First-principles data

N monomer on Ir(111) by r2SCAN+rVV10 => minimum adatom–Ir distance at the TS of the lowest-barrier hop 1.86 Å, elevation above the unadsorbed surface's outermost atom at the activated state of the easiest hop 1.35 Å, Bader charge at the saddle point of the lowest-barrier hop -0.69 e, unsigned Hirshfeld spin moment of the adatom in the transition state for the easiest hop 0.00 μ_B